| Crystal | Space group | Method | Bulk modulus K [GPa] |
|---|---|---|---|
| Ga4PtRu2 | I4/mmm | DFT-PBEsol | 179 |